Q: What does transition-state theory on optB88-vdW//r²SCAN+rVV10 give for the reaction [C11H19O2]* + Ru(tmm)(CO)3 → [C11H19O2]Ru(tmm)(CO)2* + CO (Ru(tmm)(CO)3 = tricarbonyl(trimethylenemethane)ruthenium) at a full inhibitor layer of 2,2,6,6-tetramethyl-3,5-heptanedione (enol) (bound by Hthd → C11H19O2* + ½ H2; 1.7 per nm²), less one molecule per cell, on bare TiN(100) (1.78 nm² cell, gas at 10 Pa) (remark: not checked against measurements; a lower path may exist; a structure isn't fully relaxed; from a constrained structure, not a true saddle; its electronic state is in doubt; with estimated vibrations)?
A: The Arrhenius activation energy of the reaction from the adsorbed state at 250 °C is 3.90 eV, the log10[k(250 °C)/s⁻¹] for the adsorbed precursor state reacting is -24.5 and the lg of the reactive collision probability at the surface at 250 °C is -31.2.

Q: What does transition-state theory on optB88-vdW//r²SCAN+rVV10 give for the reaction Mo(CO)2(NO)* + H2 → Mo(CO)(NO)(H2)* + CO on methylated amorphous SiO2 (a model of SiOCH), with 2.8 Si-CH3 and 1.4 OH per nm², carrying the product of O-H* + Mo(MeCp)(CO)2(NO) → O-Mo(CO)2(NO)* + MeCpH (1.45 nm² supercell, gas pressure 10 Pa) (remark: not checked against measurements; a lower path may exist; one patch of a glass that a learned potential made; the slab may have a lower form)?
A: The base-10 logarithm of the per-site net rate in s⁻¹ at 150 °C, assuming no competing reactions is -19.2, the base-10 logarithm of the per-site net rate in s⁻¹ at 250 °C, assuming no competing reactions is -14.8, the base-10 logarithm of the per-site net rate in s⁻¹ at 350 °C, assuming no competing reactions is -11.9 and the base-10 logarithm of the per-site net rate in s⁻¹ at 450 °C, assuming no competing reactions is -9.7.

Task: estimate the transition-state theory on rev-vdW-DF2//r²SCAN+rVV10 result for the reaction HfCl4 → HfCl3* + Cl* at a full inhibitor layer of diethyl disulfide (bound by Et2S2 → 2 C2H5S*; 2.7 per nm²) on Cu (111), bare (1.48 nm² supercell, gas pressure 10 Pa) (remark: not checked against measurements; an unconfirmed saddle; the inhibitors move aside, over an unknown barrier; with estimated vibrations).
Answer: log10[k(250 °C)/s⁻¹] for the adsorbed precursor state reacting 5.6

Task: estimate the transition-state theory on HSE06-D3(BJ)//r²SCAN+rVV10 result for the reaction C5H9O2* + H2O → tBuCOOH + OH* at a full inhibitor layer of pivalic acid (bound by tBuCOOH + OH* → C5H9O2* + H2O; 3.3 per nm²) on a-HfO2 with a surface OH coverage of 6.7 per nm² (1.19 nm² supercell, gas pressure 10 Pa) (remark: r2SCAN+rVV10 missed its lab check on layers' densities and losses; a higher saddle may lie on the way; one patch of a glass that a learned potential made).
Answer: log10 of the reverse rate constant in s⁻¹ at 250 °C 10.9 and lg of the reactive collision probability at the surface at 250 °C -6.4